Simulation summary

crystal & space group & system & theory & remark & theoretical bandgap energy [eV] \\
\hline
Hf2ZrVN4 & No. 160 & (11-20)-oriented surface, d_slab = 4.7 Å & HSE & - & 0.0 \\
Al2Ga2Se3S2 & No. 8 & - & r²SCAN & - & 0.0 \\
Cu2ZnGeSe3Te & Amm2 & - & mBJ & - & 0.0 \\
Hg2Zn3S4Se & Cm & - & HSE & - & 1.6 \\
Rb4Al5In & Imm2 & - & GGA-PBEsol & - & 0.0 \\
Hf2TiN2 & No. 12 & (001)-oriented surface, d_slab = 16.9 Å & HSE & - & 0.0 \\
neodymium dioxide & No. 12 & - & HSE & - & 4.8 \\
Ag2CuSnSe4 & No. 121 & - & HSE & - & 0.0 \\
TiHf2NbO8 & Cmmm & (100) surface, 10.1 Å film & HSE & doubtful & 0.8 \\
GdAu2In & No. 225 & (110)-oriented surface, d_slab = 4.9 Å & HSE & - & 0.0 \\
Ca2MgAu & No. 123 & - & sX-LDA & - & 0.0 \\
ordered Ta0.75Nb0.25Ni3 & No. 71 & - & GGA-PBEsol & - & 0.0 \\